Calculated properties

hydroxylated (-111) face of monoclinic-phase HfO2 bearing 2.3 terminal and 2.3 bridging OH groups per square nanometer, S atom (bonded to 2 H, and to Hf of the surface; donating an H bond to O) of intact adsorbed H2S, surface concentration Γ = 0.76 nm⁻²
functional: r²SCAN+rVV10
shortest S-H bond distance: 1.35 Å
d_max(S–H): 1.40 Å
bond length between adsorbate S and surface Hf: 2.82 Å
H···O hydrogen-bond length (as donor): 1.68 Å
vertical distance above the highest heavy atom of the adsorbate-free surface: 0.9 Å